Crystal & Symmetry & System & Theory & Remark & Result \\
\hline
gas-phase dissociative electron attachment e⁻ + MoCl(NCMe) → MoCl⁻ + MeCN & - & NCMe: acetonitrile & ωB97M-V//ωB97X-D3(BJ) & not checked against measurements; a ground state's spin is unsure & thermodynamic threshold energy at 0 K 0.20 eV \\
the reaction 31 Ni(tmeda)Cl2(g) + 12 SiCl4(g) + 55 H2(g) → Ni31Si12(s) + 31 tmeda(g) + 110 HCl(g) & - & tmeda: tetramethylethylenediamine & ωB97M-V with measured sublimation enthalpies and rev-vdW-DF2's formation energy of the solid & this method missed its lab check & ΔH(298 K) of reaction 51.53 eV \\
a-SiO$_{2}$ slab with 4.1 surface OH per nm² & - & reaction Ru(tmm)(CO)3 → Ru(tmm)(CO)2* + CO (Ru(tmm)(CO)3 = tricarbonyl(trimethylenemethane)ruthenium) at a full inhibitor layer of trimethoxy(phenyl)silane (bound by SiPh(OMe)3 + H* → SiC8H11O2* + CH4O; 2.1 per nm²), 1.45 nm² cell, gas at 10 Pa & transition-state theory on ωB97M-V//r2SCAN+rVV10 & not checked against measurements; one patch of a glass that a learned potential made; the slab has a lower form; with estimated vibrations & log10[k(250 °C)/s⁻¹] for the adsorbed precursor state reacting -8.5 \\
isolated neutral O–La atom pair & - & lowest electronic state found, head-on collision, by centre-of-mass energy & scalar-relativistic Hartree-Fock & not checked against measurements & r$_{min}$ at 1000 eV 0.4772 Å \\
a-InGaZnO$_{4}$ obtained at a quenching rate of 270 K ps⁻¹ & - & In atom (bonded to 4 O at 2.02 to 2.08 Å), defect-free, quenched sample 7 & r2SCAN & such values missed their lab check, which had only other elements; a learned potential made the glass & QCC C_Q for In-115 213 MHz; EFG asymmetry parameter η 0.77 \\
hydroxylated monoclinic HfO2(-111), with 2.3 terminal OH and 2.3 bridging OH per nm² & - & O atom (bonded to C, and to Hf of the surface) of intact adsorbed butanal, coverage 0.76 per nm² & PBEsol ΔSCF on r2SCAN+rVV10 geometries & its lab check passed, but had no case like this; a bond of the surface opens & O 1s binding energy (referenced to the vacuum level of the adsorbate-free surface, calibrated to one measured line) 535.75 eV; O 1s BE shift from the substrate signal 0.40 eV \\
clean W(110) & - & trichloro(propyl)silane adsorbed, 1.13 nm² cell & optB88-vdW//r2SCAN+rVV10 & not checked against measurements & molecular adsorption energy (negative if bound) -0.89 eV \\
the gas-phase reaction POF3 → PF2O + F & - & - & r2SCAN+rVV10//PBE0-D3(BJ) & not checked against measurements & reaction enthalpy Δ$_{r}$H at T = 298 K 580.2 kJ/mol \\
unimolecular decomposition InH$_{2}$⁻ → H + InH⁻ in vacuum & - & - & ωB97M-V//ωB97X-D3(BJ) & not checked against measurements & energy of dissociation at 0 K 2.55 eV \\
amorphous Ga-Zn oxide (Ga:Zn = 2:1) & - & Ga atom (neighbours O at 1.86, 1.88, 1.93 and 1.97 Å; nearest metal Ga at 2.77 Å; 2.04 Å from the defect) at an O vacancy (charge +1; the missing O was bonded to 2 Ga and 2 Zn; nearest metals Ga at 1.8 Å, Ga at 2.0 Å, Zn at 2.5 Å, Zn at 2.5 Å and Zn at 2.8 Å) & HSE06 on r2SCAN geometries & not checked against measurements; a learned potential made the glass; this method's Ga and In couplings were 30 to 70% too small in two measured radicals; the isotropic part lacks core polarization; this form is never the stable one in HSE06 & ⁶⁹Ga Fermi-contact hyperfine constant 686 MHz; ⁶⁹Ga principal hyperfine coupling (smallest in magnitude) 657 MHz; ⁶⁹Ga hyperfine tensor eigenvalue of second-largest magnitude 659 MHz; ⁶⁹Ga HFC tensor principal value of greatest magnitude 742 MHz \\
MoCl$_{5}$(a) → MoCl$_{4}$(a) + Cl(a) on the Mo(110) surface with a preadsorbed oxygen density of 10.7 atoms/nm² & - & 1.12 nm² cell & RPBE//rev-vdW-DF2 & the layer has a lower arrangement that the search missed; the layer rearranges into a higher form than its reference, and a lower one may exist; the clean surface's value is doubtful; further bonds break past the saddle & E$_{TS}$(covered) − E$_{TS}$(clean), both relative to the gas phase 4.47 eV \\
SO$_{2}$Cl$_{2}$/hydroxylated α-Al$_{2}$O$_{3}$(0001), bridging OH density 15.3 nm⁻² & - & coverage 0.73 per nm², intact & r2SCAN+rVV10 & - & adsorbate net charge from Bader analysis -0.01 e; adsorbate-induced shift of the vacuum level -0.19 eV \\
amorphous In-Ga-Zn-O (In:Ga:Zn = 1:1:2) & - & O atom (bonded to 1 In, 1 Ga and 2 Zn; 3.10 Å from the defect) at an O vacancy holding one H (charge -1; as H on metal; the missing O was bonded to 1 Ga and 2 Zn; nearest metals Zn at 1.6 Å, Zn at 1.9 Å, Ga at 2.0 Å, Zn at 2.9 Å and Ga at 3.3 Å) & r2SCAN & such values missed their lab check; a learned potential made the glass; it may ionize in a larger cell; metals trap two of the electrons, and in HSE06 such forms are almost never as stable as charge +1 & ¹⁷O quadrupole coupling constant (C_Q) 3.17 MHz; EFG asymmetry parameter η 0.73 \\
zinc-blende GaAs & F-43m & interstitial H, charge -1, atom: As with 4 Ga at 2.44 to 2.91 Å, 4.6 Å from the defect & r2SCAN & - & QTAIM atomic charge of As in the ground state -0.62 e; Δq$_{Bader}$(As) relative to the pristine bulk 0.05 e \\
clean Ru(0001) & - & reaction Hf(NO3)4 → HfN4O12* (with its ring open) at a full inhibitor layer of butanethiol (bound by BuSH → C4H9S* + ½ H2; 5.7 per nm²), 1.57 nm² cell & rev-vdW-DF2//r2SCAN+rVV10 & not checked against measurements; an unconfirmed saddle; the adsorbed precursor is ionized, so this holds only at about one per cell; the inhibitors move aside, over an unknown barrier & activation barrier relative to the adsorbed state 3.07 eV \\
gaseous AsO2Cl⁻ & - & doublet, anion of: chlorodioxoarsenic & ωB97X-D3(BJ) & - & ZPE 0.176 eV \\
gas-phase reaction Rh(hfac)(cod) → Rh(hfac) + cod & - & cod: 1,5-cyclooctadiene, hfac: hexafluoroacetylacetonato & a collision-limit estimate on ωB97M(2)//PBE0-D3(BJ) & not checked against measurements; the functionals disagree widely; a ground state's spin is unsure & upper bound on log10(k∞/s⁻¹) at 200 °C -24.1; upper bound on log10(k∞/s⁻¹) at 300 °C -16.1; upper bound on log10(k∞/s⁻¹) at 400 °C -10.5 \\
a-InGaO (In:Ga = 1:5) & - & O atom (bonded to 3 Ga; 2.89 Å from the defect) at interstitial H (charge -1; as a hydroxyl; nearest metals Ga at 2.5 Å, Ga at 2.5 Å, Ga at 2.7 Å, Ga at 3.0 Å and Ga at 3.1 Å) & r2SCAN & such values missed their lab check; a learned potential made the glass; metals trap two of the electrons, and in HSE06 such forms are almost never as stable as charge +1; includes a lasting rearrangement of the glass & ¹⁷O quadrupole coupling constant (C_Q) 6.61 MHz; EFG asymmetry parameter η 0.40 \\
Ti2Pd3 & Cmcm & r2SCAN structure, axes c < b < a & LAK + Boltzmann transport with a constant mean free path & not checked against measurements & transverse orbital magnetoresistance Δρ/ρ at Bλ = 100 T nm (averaged over three axes) 3.3 %; transverse orbital magnetoresistance Δρ/ρ at Bλ = 1000 T nm (averaged over three axes) 75 %; ordinary (orbital) longitudinal magnetoresistance averaged over three axes at a field–mean-free-path product of 100 T nm 1.8 %; ordinary (orbital) longitudinal magnetoresistance averaged over three axes at a field–mean-free-path product of 1000 T nm 29 % \\
Si$_{3}$H$_{8}$* on Ni/Si-terminated NiSi(111) & - & - & r2SCAN+rVV10//rev-vdW-DF2 & the same calculation in rev-vdW-DF2 missed its lab check; some starts fell apart, so it may be short-lived & adsorption energy ΔE$_{ads}$ (exothermic negative) -0.63 eV; E$_{f}$ (vs. SiH$_{4}$(g), H$_{2}$(g)) -0.45 eV \\
pristine CoSi$_{2}$(111) terminated by a complete Si–Co–Si triple layer & - & Si atom (bonded to 2 H and 2 N) of intact adsorbed SiH2(NHtBu)2, coverage 0.91 per nm² & r2SCAN+rVV10 & at best metastable, as a reacted form is lower & Si-H bond distance 1.48 Å; minimum Si–N bond length 1.70 Å; longest Si–N bond 1.83 Å; z − z(top heavy atom of the adsorbate-free surface) 2.8 Å \\
GaP (gallium phosphide) & - & defect pair of a vacant Ga site and a vacant P site, charge +1, spin 1/2, about Cs symmetry, nucleus: Ga with 4 P at 2.31 to 2.41 Å, 4.48 Å from the atom with the most spin, mean of 2 alike & PBEsol on HSE06 geometries & the isotropic part lacks core polarization & isotropic hyperfine parameter a(⁶⁹Ga) -13.4 MHz; axial hyperfine coupling constant b of ⁶⁹Ga (with A∥ = a + 2b) -0.38 MHz \\
gas-phase dissociative ionization e⁻ + CdMe2 → CdMe + CH3⁺ + 2 e⁻ & - & - & PBE0-D3(BJ)//ωB97X-D3(BJ) & not checked against measurements & thermodynamic threshold energy at 0 K 12.58 eV \\
amorphous In-Ga-Zn-O (In:Ga:Zn = 5:1:6) & - & O atom (bonded to 2 In and 2 Zn; 3.78 Å from the defect) at an O vacancy (charge 0; the missing O was bonded to 1 In and 3 Zn; nearest metals In at 1.5 Å, Zn at 1.5 Å, Zn at 2.4 Å, Zn at 2.9 Å and In at 3.5 Å) & r2SCAN & not checked against measurements; a learned potential made the glass; it may ionize in a larger cell; with the core hole its sign may differ & initial-state O 1s core-level shift (CLS) from the mean O binding energy in the defect-free film -0.18 eV; initial-state oxygen 1s core-electron binding energy minus that of the same atom without the defect 0.10 eV \\
Ba-deficient perovskite BaTiO$_{3}$ with 1 Ba-site vacancy and 2 Ba-site Y per 8 f.u. & - & lowest arrangement found, stress-free, space group P4mm, pseudocubic axes a ≤ b ≤ c, single domain at 0 K and fixed strain & r2SCAN+rVV10 with PBEsol's Born charges and ε∞ & this method missed its lab check; functionals give different forms of the perovskite cell; the cell is polar, so this may be a frozen ferroelectric's response & Tr(ε$_{static}$)/3 40.6; static dielectric tensor component ε$_{aa}$ 52.8; static permittivity in the b direction 52.8; static k value in the c direction 16.2 \\
D022 TaNi3 & I4/mmm & averaged over orientations, single crystal with fully diffuse surfaces & r2SCAN + a Boltzmann size-effect model & not checked against measurements; its bulk resistivity comes from a calculation that missed its lab check & square-wire resistivity at 295 K and 5 nm linewidth 36.7 μΩ·cm; square-wire resistivity at 295 K and 10 nm linewidth 23.0 μΩ·cm; square-wire resistivity at 295 K and 20 nm linewidth 16.1 μΩ·cm; square-wire resistivity at 295 K and 50 nm linewidth 12.0 μΩ·cm \\
GaAs (F-43m) with Cd on 3.7% of the Ga sites (8.1×10²⁰ cm⁻³) & - & periodic array of neutral dopants, at the undoped r2SCAN lattice & r2SCAN & not checked against measurements & computed E$_{g}$(strained) − E$_{g}$(unstrained) for the dopant-induced lattice strain alone -0.061 eV \\
lone molybdenum atom on a free-standing one-layer 1T-HfSe$_{2}$ membrane with two Se vacancies, one in each face and as near each other as possible & - & - & rev-vdW-DF2 on r2SCAN+rVV10 geometries & the same calculation in r2SCAN+rVV10 missed its lab check; includes a lasting relaxation of the sheet; the empty opening is metastable & E$_{b}$ at the lowest-energy site, relative to the free atom (positive = bound) 4.44 eV; lowest-energy-site energy with respect to an adatom on the pristine monolayer -0.55 eV \\
orthorhombic Rh$_{2}$Ge (rhodium germanide) & Pnma & r2SCAN structure, axes b < a < c & r2SCAN + Boltzmann transport with a constant mean free path & this method missed its lab check; the bands' parts of the mean Hall coefficient nearly cancel, so unequal scattering could change even its sign & low-field ordinary Hall constant at 295 K for a field applied along the a direction (positive if hole-like) 1.81 ×10⁻¹⁰ m³/C; weak-field ordinary Hall coefficient at 295 K with the magnetic field along the b axis -1.39 ×10⁻¹⁰ m³/C; ordinary weak-field Hall coefficient at 295 K with the field along the c axis (negative for electron-like carriers) -4.07 ×10⁻¹⁰ m³/C; ordinary ⟨R$_{H}$⟩ (295 K, B → 0, orientation average) -1.22 ×10⁻¹⁰ m³/C \\
adsorbed SiCl$_{4}$ on the clean p(2×2)-reconstructed Si$_{0.5}$Ge$_{0.5}$(100) surface with buckled dimers & - & coverage 0.82 per nm², reacted: split into SiCl3 (on Ge) and Cl (on Si), 1 Si-Cl bond opened & HSE06-D3//r2SCAN+rVV10 & the same calculation in r2SCAN+rVV10 missed its lab check; one random arrangement of the alloy; other products may be lower & reactive adsorption energy E$_{ads}$ vs. gas-phase adsorbate (more negative = stronger binding) -2.48 eV \\
cubic ordered In$_{0.75}$Al$_{0.25}$As & P$\bar{4}$3m & interstitial Mo atom, an ordered alloy & r2SCAN+rVV10 & - & net atomic charge of Mo from Bader analysis, defect charge state +3 0.85 e; net atomic charge of Mo from Bader analysis, defect charge state +2 0.53 e \\
gas-phase dissociation AlBr3(SMe2) → AlBr3 + Me2S & - & - & B2GP-PLYP-D3(BJ)//ωB97X-D3(BJ) & not checked against measurements & BDE(0 K) 1.31 eV \\